Computed values

hexagonal Zr5InPb3 (space group P63/mcm) by r²SCAN => G-modulus 61 GPa, modulus of elasticity in tension 153 GPa
hexagonal Ba3AsP2 (space group P-62m) by HSE => calculated energy gap 1.3 eV
rhombohedral ScHf3Co8 (space group R3m) by r²SCAN => bulk modulus K 171 GPa
rhombohedral La2Pd3Si (space group R-3m), spin-orbit: if heavy by r²SCAN => ρph(300 K) along the best-conducting direction (r2SCAN, SOC-corrected where applicable) 37.20 uOhm cm, resistivity along the most resistive direction divided by that along the least resistive (r²SCAN, any spin-orbit correction included) 1.85, Ziman resistivity ρe-ph at T = 77 K (r²SCAN plus SOC correction, if any) 11.08 uOhm cm, d ln ρe-ph/dT at T = 300 K (r2SCAN, SOC-corrected where applicable) 0.346 % per K, Drude momentum relaxation time of electrons at 300 K in r2SCAN, with any spin-orbit coupling correction included 5.8 fs, intraband plasma energy at the r2SCAN level 3.97 eV
hexagonal LaCuSi (space group P63/mmc), (11-24) face by GGA-PBEsol => surface formation energy 1.2 J m-2
Cd4ZnS5 (space group Cmc21), (510) surface by r²SCAN => surface formation energy 0.4 J m-2
rhombohedral CoNiSi4 (space group R-3m) by r²SCAN => D_calc 5.04 g/cc, formation energy with respect to competing phases -26 meV/atom, E_coh 5.09 eV/atom, density of states at the Fermi energy 0.17 per eV per atom
MgAlCrO4 spinel (space group Imma) by Boltzmann equation in r2SCAN+U => relative contribution of phonon coherences to the lattice thermal conductivity at 600 K (BTE, r2SCAN+U) 4.35 %, average frequency-normalised phonon broadening at 600 K from r2SCAN+U Boltzmann transport calculations 1.39 %